According to B3LYP-D4/C-PCM, the first intermediate in the aqueous cleavage of the In-P bond of In(OH)2(H2O)-PH2 (a cluster model of InP) by HCl (3 further explicit waters, etchant at 1 mol/L, its parts already together, a path on which the metal first binds the new group; at this point: with the bond whole and a new group other than water on the metal) has an In–P_LG distance (LG: leaving group) of 2.504 angstrom, an In–Cl distance to the incoming group of 2.446 angstrom and an angle between the newly bound group and the leaving group at the reaction center of 121 °. At the harmonic transition-state theory on optB88-vdW//rev-vdW-DF2 level, Al(N(CH₃)₂)F* decomposition to AlF* and N(CH₃)₂* on the Al termination of RuAl(100) (remark: the same calculation in rev-vdW-DF2 missed its lab check on barriers) shows a log10 of the rate constant of the forward reaction in s⁻¹ at 200 °C of 2.4, a log10 of the rate constant of the forward reaction in s⁻¹ at 300 °C of 4.4, a log10 of the rate constant of the forward reaction in s⁻¹ at 400 °C of 5.8 and a log10 of the reverse reaction rate per site in s⁻¹ at unit coverages and 300 °C of 9.9. According to detailed balance with unit sticking on rev-vdW-DF2, the CH₃CH(CH₃)CH₃ adsorbate on Ru(0001) (remark: this method missed its lab check on binding energies) has a log10 of the desorption rate constant in s⁻¹ at 200 °C of 9.8, a log10 of the desorption rate constant in s⁻¹ at 300 °C of 10.7 and a log10 of the desorption rate constant in s⁻¹ at 400 °C of 11.3. At the harmonic transition-state theory on r²SCAN+rVV10//rev-vdW-DF2 level, the reaction Rh(cod)(Cp)* + O* → Rh(cyclo[CCHCHCHCH])(cod)* + OH* on Rh(211) (cod: 1,5-cyclooctadiene) (remark: the same calculation in rev-vdW-DF2 missed its lab check on barriers; the slab's lower magnetic state isn't used) shows a log10 of the forward rate constant in site⁻¹ s⁻¹ at 200 °C and unit coverages of 1.5, a log10 of the forward rate constant in site⁻¹ s⁻¹ at 300 °C and unit coverages of 3.7, a log10 of the forward rate constant in site⁻¹ s⁻¹ at 400 °C and unit coverages of 5.2 and a log10 of the reverse reaction rate per site in s⁻¹ at unit coverages and 300 °C of -8.3.